DFT (r2SCAN) gives Ni8IrS8 (space group Fm-3m) a Vzz(Ni) of -3.70 ×10²¹ V/m², a ηQ(Ni) of 0.00, an absolute value of the nuclear quadrupole coupling constant of nickel of 14.5 MHz, a position of the highest-frequency peak in the nickel NQR spectrum of 7.25 MHz and a Vzz(Ir) of 0.00 ×10²¹ V/m².
r2SCAN+U predicts that rhombohedral PuIn2RbBr6 (space group R3, no. 146) has a Vzz(Rb) of 1.97 ×10²¹ V/m², a ηQ(Rb) of 0.26, an absolute value of the nuclear quadrupole coupling constant of rubidium of 6.35 MHz and a position of the highest-frequency peak in the rubidium NQR spectrum of 3.21 MHz.
r2SCAN+U predicts that triclinic CrSr2BaF8 (space group P-1, no. 2) has a Vzz(Ba) of 6.90 ×10²¹ V/m², a ηQ(Ba) of 0.58, an absolute value of the nuclear quadrupole coupling constant of barium of 39.4 MHz, a position of the highest-frequency peak in the barium NQR spectrum of 20.7 MHz, a Vzz(Sr) of -3.24 ×10²¹ V/m² and a ηQ(Sr) of 0.49.
r2SCAN+rVV10 predicts that monoclinic C8H18N2NiP2S2 (space group P21/c, no. 14) has a Vzz(N) of -0.78 ×10²¹ V/m², a ηQ(N) of 0.32, an absolute value of the nuclear quadrupole coupling constant of nitrogen of 0.386 MHz, a position of the highest-frequency peak in the nitrogen NQR spectrum of 0.320 MHz, a Vzz(Ni) of -12.7 ×10²¹ V/m² and a ηQ(Ni) of 0.30.
r2SCAN+rVV10 gives rhombohedral IrTe6Cl3 (space group R-3c, no. 167) a Vzz(Te) of 57.9 ×10²¹ V/m², a ηQ(Te) of 0.57, a Vzz(Cl) of -9.15 ×10²¹ V/m², a ηQ(Cl) of 0.09, an absolute value of the nuclear quadrupole coupling constant of chlorine of 18.1 MHz and a position of the highest-frequency peak in the chlorine NQR spectrum of 9.05 MHz.
DFT (r2SCAN) predicts that monoclinic SrLi2K2F7 (space group C2/m, no. 12) has a Vzz(K) of -0.40 ×10²¹ V/m², a ηQ(K) of 0.57, an absolute value of the nuclear quadrupole coupling constant of potassium of 0.585 MHz, a position of the highest-frequency peak in the potassium NQR spectrum of 0.308 MHz, a Vzz(Li) of 0.073 ×10²¹ V/m² and a ηQ(Li) of 0.34.
r2SCAN+rVV10 gives Rb3Li3Sb2 (space group R-3m) a Vzz(Li) of -0.37 ×10²¹ V/m², a ηQ(Li) of 0.06, an absolute value of the nuclear quadrupole coupling constant of lithium of 0.359 MHz, a position of the highest-frequency peak in the lithium NQR spectrum of 0.179 MHz, a Vzz(Sb) of -1.30 ×10²¹ V/m² and a ηQ(Sb) of 0.00.
DFT (r2SCAN) gives rhombohedral ScYGeSe (space group R3m, no. 160) a Vzz(Ge) of -0.52 ×10²¹ V/m², a ηQ(Ge) of 0.00, an absolute value of the nuclear quadrupole coupling constant of germanium of 2.48 MHz, a position of the highest-frequency peak in the germanium NQR spectrum of 0.413 MHz, a Vzz(Se) of -1.73 ×10²¹ V/m² and a ηQ(Se) of 0.00.
r2SCAN+rVV10 predicts that tetragonal Ta4S9Br8 (space group I4mm, no. 107) has a Vzz(Ta) of 8.95 ×10²¹ V/m², a ηQ(Ta) of 0.20, an absolute value of the nuclear quadrupole coupling constant of tantalum of 686 MHz and a position of the highest-frequency peak in the tantalum NQR spectrum of 146 MHz.
DFT (r2SCAN) gives monoclinic Sc2PbK2O6 (space group C2/m, no. 12) a Vzz(K) of -4.28 ×10²¹ V/m², a ηQ(K) of 0.02, an absolute value of the nuclear quadrupole coupling constant of potassium of 6.25 MHz, a position of the highest-frequency peak in the potassium NQR spectrum of 3.12 MHz, a Vzz(Pb) of 17.2 ×10²¹ V/m² and a ηQ(Pb) of 0.42.
r2SCAN+U gives Mg2FePtO6 (space group R3) a Vzz(Fe) of 1.75 ×10²¹ V/m² and a ηQ(Fe) of 0.00.
r2SCAN+rVV10 predicts that orthorhombic Sn2SrSe3 (space group Pmc21, no. 26) has a Vzz(Sr) of 4.01 ×10²¹ V/m², a ηQ(Sr) of 0.11, an absolute value of the nuclear quadrupole coupling constant of strontium of 29.6 MHz and a position of the highest-frequency peak in the strontium NQR spectrum of 4.92 MHz.